DFT results

With r²SCAN, we obtain for GaTaO4 (space group Cmmm) a bulk-to-shear modulus ratio of 1.98, a longitudinal sound velocity v_L of 6.76 km/s, a v_t of 3.71 km/s, a Debye sound velocity v_D of 4.14 km/s, a Debye temperature of 556 K and an amorphous limit of the lattice thermal conductivity of 1.6 W/m-K.

With r2SCAN+rVV10, we obtain for rhombohedral Cu3NbSTe3 (space group R3m) a bulk-to-shear modulus ratio of 1.54, a longitudinal sound velocity v_L of 3.58 km/s, a v_t of 2.11 km/s, a Debye sound velocity v_D of 2.34 km/s, a Debye temperature of 240 K and an amorphous limit of the lattice thermal conductivity of 0.52 W/m-K.

Calculations on Sc2Ni3Ge (space group P63/mmc) with r²SCAN (remark: metallic, and in good metals electrons carry most of the heat) yield a bulk-to-shear modulus ratio of 1.93, a longitudinal sound velocity v_L of 6.14 km/s, a v_t of 3.40 km/s, a Debye sound velocity v_D of 3.79 km/s, a Debye temperature of 468 K and an amorphous limit of the lattice thermal conductivity of 1.2 W/m-K.

With r2SCAN+rVV10, we obtain for triclinic C12H8MnN6O5 (space group P-1) a bulk-to-shear modulus ratio of 2.15, a longitudinal sound velocity v_L of 5.19 km/s, a v_t of 2.78 km/s, a Debye sound velocity v_D of 3.11 km/s, a Debye temperature of 432 K and an amorphous limit of the lattice thermal conductivity of 1.3 W/m-K.

With r2SCAN+U, we obtain for monoclinic AlFeO6Y2 (space group P21/c) a bulk-to-shear modulus ratio of 1.91, a longitudinal sound velocity v_L of 7.91 km/s, a v_t of 4.39 km/s, a Debye sound velocity v_D of 4.89 km/s, a Debye temperature of 659 K and an amorphous limit of the lattice thermal conductivity of 1.9 W/m-K.

Calculations on monoclinic Ge2SbTe4 (space group C2/m) with r2SCAN+rVV10 (remark: metallic, and in good metals electrons carry most of the heat) yield a bulk-to-shear modulus ratio of 2.35, a longitudinal sound velocity v_L of 3.20 km/s, a v_t of 1.67 km/s, a Debye sound velocity v_D of 1.87 km/s, a Debye temperature of 179 K and an amorphous limit of the lattice thermal conductivity of 0.38 W/m-K.

Calculations on LiSbS2 (space group R-3) with r²SCAN yield a bulk-to-shear modulus ratio of 1.44, a longitudinal sound velocity v_L of 3.47 km/s, a v_t of 2.08 km/s, a Debye sound velocity v_D of 2.30 km/s, a Debye temperature of 244 K and an amorphous limit of the lattice thermal conductivity of 0.54 W/m-K.

Calculations on monoclinic GdKO8W2 (space group C2/c) with r²SCAN yield a bulk-to-shear modulus ratio of 2.24, a longitudinal sound velocity v_L of 4.73 km/s, a v_t of 2.50 km/s, a Debye sound velocity v_D of 2.79 km/s, a Debye temperature of 350 K and an amorphous limit of the lattice thermal conductivity of 0.96 W/m-K.

With r²SCAN, we obtain for orthorhombic Sc4Se2Te (space group Cmcm) (remark: metallic, and in good metals electrons carry most of the heat) a bulk-to-shear modulus ratio of 2.49, a longitudinal sound velocity v_L of 4.94 km/s, a v_t of 2.53 km/s, a Debye sound velocity v_D of 2.83 km/s, a Debye temperature of 300 K and an amorphous limit of the lattice thermal conductivity of 0.70 W/m-K.

Calculations on hexagonal BiC2GeSc4 (space group P-6m2) with r²SCAN (remark: metallic, and in good metals electrons carry most of the heat) yield a bulk-to-shear modulus ratio of 1.61, a longitudinal sound velocity v_L of 5.74 km/s, a v_t of 3.35 km/s, a Debye sound velocity v_D of 3.72 km/s, a Debye temperature of 424 K and an amorphous limit of the lattice thermal conductivity of 1.0 W/m-K.

With r²SCAN, we obtain for Nb5Pt3O (space group P63/mcm) (remark: metallic, and in good metals electrons carry most of the heat) a bulk-to-shear modulus ratio of 3.45, a longitudinal sound velocity v_L of 5.20 km/s, a v_t of 2.38 km/s, a Debye sound velocity v_D of 2.68 km/s, a Debye temperature of 320 K and an amorphous limit of the lattice thermal conductivity of 0.89 W/m-K.

With r2SCAN+rVV10, we obtain for orthorhombic Ag2GeSiTe4 (space group Fmm2) a bulk-to-shear modulus ratio of 2.80, a longitudinal sound velocity v_L of 3.22 km/s, a v_t of 1.58 km/s, a Debye sound velocity v_D of 1.78 km/s, a Debye temperature of 171 K and an amorphous limit of the lattice thermal conductivity of 0.37 W/m-K.

Calculations on Ca9In4 (space group I4/m) with r²SCAN (remark: metallic, and in good metals electrons carry most of the heat) yield a bulk-to-shear modulus ratio of 2.27, a longitudinal sound velocity v_L of 3.77 km/s, a v_t of 1.99 km/s, a Debye sound velocity v_D of 2.22 km/s, a Debye temperature of 206 K and an amorphous limit of the lattice thermal conductivity of 0.42 W/m-K.

Calculations on hexagonal perovskite Ba3MgO9Sb2 with r²SCAN yield a bulk-to-shear modulus ratio of 1.93, a longitudinal sound velocity v_L of 5.43 km/s, a v_t of 3.01 km/s, a Debye sound velocity v_D of 3.35 km/s, a Debye temperature of 411 K and an amorphous limit of the lattice thermal conductivity of 1.1 W/m-K.

With r²SCAN, we obtain for Ca4Ni2CuC5 (space group C2/m) (remark: metallic, and in good metals electrons carry most of the heat) a bulk-to-shear modulus ratio of 2.39, a longitudinal sound velocity v_L of 6.03 km/s, a v_t of 3.13 km/s, a Debye sound velocity v_D of 3.50 km/s, a Debye temperature of 415 K and an amorphous limit of the lattice thermal conductivity of 1.1 W/m-K.

With r2SCAN+U+rVV10, we obtain for monoclinic F4Fe (space group P21/c) a bulk-to-shear modulus ratio of 1.50, a longitudinal sound velocity v_L of 3.91 km/s, a v_t of 2.32 km/s, a Debye sound velocity v_D of 2.57 km/s, a Debye temperature of 336 K and an amorphous limit of the lattice thermal conductivity of 0.92 W/m-K.

With r2SCAN+rVV10, we obtain for triclinic C7H8CuIN2O2 (space group P-1) a bulk-to-shear modulus ratio of 2.23, a longitudinal sound velocity v_L of 3.28 km/s, a v_t of 1.74 km/s, a Debye sound velocity v_D of 1.94 km/s, a Debye temperature of 263 K and an amorphous limit of the lattice thermal conductivity of 0.78 W/m-K.

Calculations on orthorhombic AgBaLaTe3 (space group Cmcm) with r2SCAN+rVV10 yield a bulk-to-shear modulus ratio of 2.50, a longitudinal sound velocity v_L of 3.01 km/s, a v_t of 1.54 km/s, a Debye sound velocity v_D of 1.73 km/s, a Debye temperature of 158 K and an amorphous limit of the lattice thermal conductivity of 0.32 W/m-K.

Calculations on YScIr2 (space group P4/mmm) with r²SCAN (remark: metallic, and in good metals electrons carry most of the heat) yield a bulk-to-shear modulus ratio of 2.64, a longitudinal sound velocity v_L of 4.47 km/s, a v_t of 2.24 km/s, a Debye sound velocity v_D of 2.52 km/s, a Debye temperature of 285 K and an amorphous limit of the lattice thermal conductivity of 0.72 W/m-K.

With r²SCAN, we obtain for TiNb2Al2 (space group P4/mbm) (remark: metallic, and in good metals electrons carry most of the heat) a bulk-to-shear modulus ratio of 1.47, a longitudinal sound velocity v_L of 7.15 km/s, a v_t of 4.27 km/s, a Debye sound velocity v_D of 4.73 km/s, a Debye temperature of 548 K and an amorphous limit of the lattice thermal conductivity of 1.3 W/m-K.

Calculations on tetragonal Fe4Ga8Y (space group I4/mmm) with r²SCAN (remark: metallic, and in good metals electrons carry most of the heat) yield a bulk-to-shear modulus ratio of 1.84, a longitudinal sound velocity v_L of 4.96 km/s, a v_t of 2.78 km/s, a Debye sound velocity v_D of 3.10 km/s, a Debye temperature of 375 K and an amorphous limit of the lattice thermal conductivity of 0.97 W/m-K.

With r²SCAN, we obtain for cubic Al2NV3 (space group P4132) (remark: metallic, and in good metals electrons carry most of the heat) a bulk-to-shear modulus ratio of 1.56, a longitudinal sound velocity v_L of 8.66 km/s, a v_t of 5.09 km/s, a Debye sound velocity v_D of 5.64 km/s, a Debye temperature of 735 K and an amorphous limit of the lattice thermal conductivity of 2.0 W/m-K.

Calculations on triclinic Mo4Ni4O19 (space group P1) with r2SCAN+U yield a bulk-to-shear modulus ratio of 2.03, a longitudinal sound velocity v_L of 4.74 km/s, a v_t of 2.59 km/s, a Debye sound velocity v_D of 2.88 km/s, a Debye temperature of 347 K and an amorphous limit of the lattice thermal conductivity of 0.90 W/m-K.

With r²SCAN, we obtain for monoclinic PtSc6Se5 (space group C2/m) (remark: metallic, and in good metals electrons carry most of the heat) a bulk-to-shear modulus ratio of 1.42, a longitudinal sound velocity v_L of 4.89 km/s, a v_t of 2.95 km/s, a Debye sound velocity v_D of 3.26 km/s, a Debye temperature of 353 K and an amorphous limit of the lattice thermal conductivity of 0.79 W/m-K.

With r²SCAN, we obtain for Y9Al3N2 (space group P-3m1) (remark: metallic, and in good metals electrons carry most of the heat) a bulk-to-shear modulus ratio of 1.46, a longitudinal sound velocity v_L of 5.45 km/s, a v_t of 3.26 km/s, a Debye sound velocity v_D of 3.61 km/s, a Debye temperature of 375 K and an amorphous limit of the lattice thermal conductivity of 0.81 W/m-K.

With r²SCAN, we obtain for monoclinic AsPSiZn (space group Cc) a bulk-to-shear modulus ratio of 1.57, a longitudinal sound velocity v_L of 6.18 km/s, a v_t of 3.63 km/s, a Debye sound velocity v_D of 4.02 km/s, a Debye temperature of 440 K and an amorphous limit of the lattice thermal conductivity of 1.0 W/m-K.

With r²SCAN, we obtain for tetragonal Cr2GdSi2 (space group I4/mmm) (remark: metallic, and in good metals electrons carry most of the heat) a bulk-to-shear modulus ratio of 1.41, a longitudinal sound velocity v_L of 5.60 km/s, a v_t of 3.38 km/s, a Debye sound velocity v_D of 3.74 km/s, a Debye temperature of 431 K and an amorphous limit of the lattice thermal conductivity of 1.0 W/m-K.

With r²SCAN, we obtain for tetragonal CoGa3Ru2 (space group P4/mmm) (remark: metallic, and in good metals electrons carry most of the heat) a bulk-to-shear modulus ratio of 2.02, a longitudinal sound velocity v_L of 5.75 km/s, a v_t of 3.14 km/s, a Debye sound velocity v_D of 3.50 km/s, a Debye temperature of 444 K and an amorphous limit of the lattice thermal conductivity of 1.2 W/m-K.

Calculations on cubic AlCoV6 (space group Pm-3) with r²SCAN (remark: metallic, and in good metals electrons carry most of the heat) yield a bulk-to-shear modulus ratio of 2.15, a longitudinal sound velocity v_L of 7.15 km/s, a v_t of 3.83 km/s, a Debye sound velocity v_D of 4.28 km/s, a Debye temperature of 543 K and an amorphous limit of the lattice thermal conductivity of 1.5 W/m-K.

With r²SCAN, we obtain for CrFeNi6 (space group P4/mmm) (remark: metallic, and in good metals electrons carry most of the heat) a bulk-to-shear modulus ratio of 1.95, a longitudinal sound velocity v_L of 6.14 km/s, a v_t of 3.39 km/s, a Debye sound velocity v_D of 3.78 km/s, a Debye temperature of 506 K and an amorphous limit of the lattice thermal conductivity of 1.5 W/m-K.

Calculations on orthorhombic CuMg6Pd5 (space group Immm) with r²SCAN (remark: metallic, and in good metals electrons carry most of the heat) yield a bulk-to-shear modulus ratio of 3.28, a longitudinal sound velocity v_L of 4.59 km/s, a v_t of 2.14 km/s, a Debye sound velocity v_D of 2.41 km/s, a Debye temperature of 287 K and an amorphous limit of the lattice thermal conductivity of 0.79 W/m-K.

With r²SCAN, we obtain for AgCu2O4 (space group P-1) (remark: metallic, and in good metals electrons carry most of the heat) a bulk-to-shear modulus ratio of 2.87, a longitudinal sound velocity v_L of 4.23 km/s, a v_t of 2.06 km/s, a Debye sound velocity v_D of 2.32 km/s, a Debye temperature of 298 K and an amorphous limit of the lattice thermal conductivity of 0.87 W/m-K.